Calculated properties

| Compound | Case | Functional | Remark | Initial-state In 1s binding-energy shift (relative to its element's mean in the defect-free film) [eV] | Initial-state In 1s binding-energy shift (relative to the same atom without the defect) [eV] |
|---|---|---|---|---|---|
| InGaZnO4 in the amorphous state | In atom (bonded to 5 O; 2.59 Å from the defect) at an O vacancy holding two H (charge +2; as one H on metal and a hydroxyl; the missing O was bonded to 2 In and 1 Ga; nearest metals Ga at 1.8 Å, In at 2.1 Å, In at 3.0 Å, Ga at 3.7 Å and Ga at 3.7 Å) | DFT-r2SCAN | not checked against measurements; a learned potential made the glass; without the cell's charged background, about 0.2 eV higher per unit of positive charge; with the core hole its sign may differ | 0.19 | 0.52 |